Simulation summary

Task: estimate the TM result for Al$_3$BP$_4$ (space group #115).
Answer: V/N 18 Å3/atom

Task: estimate the r2SCAN result for NbRhGe (space group #216) (uniaxial strain ∥ [110]: +1.5%).
Answer: ρ 8.454 g cm⁻³, mean distance to the closest neighbouring atom 2.568 Å, minimum first-shell distance around Ge 2.570 Å, distance from germanium to the furthest atom in its first coordination sphere 2.586 Å and average Poisson strain -0.451 %